DFT results

CsNaPH (No. 156), under an applied pressure of 1 GPa by r2SCAN+D4 (remark: without LO-TO splitting) => highest zone-center phonon frequency 2251 cm-1
ordered ZnS₀.₅Se₀.₅ (No. 160), +2% (0001) biaxial strain, out-of-plane dimension fixed by PBEsol => energy relative to the unstrained cell 6.911 meV/atom, mean in-plane stress, positive in tension 3.152 GPa
YPd (Cmcm) by LDA => calculated band gap 0.00 eV
Ag2MgSnS3Se (Cm) by PBEsol (remark: without LO-TO splitting) => highest zone-center phonon frequency 332 cm-1
Ta₂WSiC₄ (No. 156), +1.6% biaxial strain parallel to (0001) by PBEsol => calculated band gap 0.00 eV
Li₂InGaS₃Se (No. 1) by r2SCAN+D3(BJ)-ATM => hole mass (harmonic mean over directions) 0.646 m_e
NiCu₂Sn₂ (No. 187) by HSE06 => bulk modulus 109 GPa
Zn₂SnSiO₆ (No. 146) by PBEsol => formation energy -1.86 eV/atom
Ga2Al3P3Sb2 (Imm2) by PBEsol => calculated smallest direct gap 0.763 eV
Fr₂Li₃I₅ (No. 12) by r²SCAN => volume 40.7 Å³/atom
AuZn₅ (No. 189) by PET-OMat-S (machine-learned potential) => lowest optical phonon at the zone centre (negative if imaginary) 52.20 cm⁻¹
Sn₃Si₄C₃ (No. 8) by PBEsol => formation energy 0.34 eV/atom
CoAg₂SnSe₄ (No. 82) by PET-OMat-S (machine-learned potential) (remark: not the ground state) => formation energy -0.21 eV/atom
InGa₂AlSb₄ (No. 111), +1% biaxial strain parallel to (001) by PBEsol (remark: without LO-TO splitting) => highest zone-center phonon frequency 301 cm-1
Rb₂AuCl (No. 63) by r²SCAN => hole mass (harmonic mean over directions) 0.806 m_e
Al₂Ga₂GeO₈ (No. 12) by r2SCAN+D3(BJ)-ATM (remark: doubtful: it includes the strain energy of another functional's geometry) => energy of mixing from Ga4GeO8 and Al4GeO8 in the C2/m structure 11.54 meV/atom